DFT results

Pd₂Ni₂SnGe (P1̄, No. 2) | BEEF-vdW (remark: doubtful: it includes the strain energy of another functional's geometry) | energy of mixing from PdNiSn and PdNiGe in the P21/m structure 33.23 meV/atom